Calculated properties

Q: What does r2SCAN+D4 give for Cu2WS7 (P21)?
A: The bulk modulus is 22 GPa.